First-principles data

According to DFT (r2SCAN), orthorhombic NaCaVO4 (space group Cmcm) has a nearest neighbours (V–O) of 1.70 Å, a nearest neighbours (Ca–O) of 2.26 Å and a nearest neighbours (Na–O) of 2.33 Å.
At the DFT (r2SCAN) level, cubic Ca12PtZn6 (space group Im-3) shows a nearest neighbours (Zn–Zn) of 2.53 Å, a nearest neighbours (Ca–Zn) of 2.98 Å and a nearest neighbours (Ca–Pt) of 3.50 Å.
According to DFT (r2SCAN), LaIrCu4 (space group Cmmm) has a mean Bader basin volume (La) of 20.0 Å³, a mean Bader basin volume (Ir) of 21.7 Å³ and a mean Bader basin volume (Cu) of 13.0 Å³.
According to DFT (r2SCAN), cubic Li2CdPb (space group F-43m) has an elastic constant (C11) of 42.7 GPa, an elastic constant (C12) of 33.3 GPa and an elastic constant (C44) of 34.8 GPa.
At the DFT (r2SCAN) level, hexagonal Mg2Co3Ge (space group P63/mmc) shows an electrons per atom (filled shells, Co 3d) of 7.9, a band centre from the Fermi level (filled shells, Co 3d) of -2.59 eV, an electrons per atom (filled shells, Ge 4s) of 1.6, a band centre from the Fermi level (filled shells, Ge 4s) of -9.50 eV, an electrons per atom (filled shells, Ge 4p) of 3.7 and a band centre from the Fermi level (filled shells, Ge 4p) of -4.03 eV.
According to DFT (r2SCAN), rhombohedral Na4In3GaO8 (space group R-3m) has a distance to the next valence band of 0.00 eV.
According to r2SCAN+rVV10, monoclinic KAgZn2Cl6 (space group C2/c) has a hole mass (at 8° from [10−1]) of 3.8 m_e, a hole mass (along b) of 10 m_e and a hole mass (at 29° from [101]) of 12 m_e.
At the r2SCAN+rVV10 level, trigonal Cs3Cd2InBr8 (space group P-3m1) shows an energy of formation of -1.40 eV per atom.
At the r2SCAN+U level, kagome-staircase manganese orthovanadate shows a field gradient Vzz (V) of 0.96 ×10²¹ V/m², a field gradient's asymmetry (V) of 0.11, a quadrupole coupling size (V) of 1.20 MHz and a highest NQR line (V) of 0.257 MHz.
At the DFT (r2SCAN) level, rhombohedral W2Be17 (space group R-3m) shows a permittivity at 633 nm (ε1) of 0.57 and a permittivity at 633 nm (ε2) of 16.
According to r2SCAN+rVV10, orthorhombic Na2MnSe2 (space group Ibam) has a distance to the next valence band of its spin of 0.12 eV.
According to r2SCAN+rVV10, triclinic C9H18CoN3OS2 (space group P-1) has an energy above hull of 215 meV/atom, a cohesive energy of 4.24 eV/atom and a density of 1.74 g/cm³.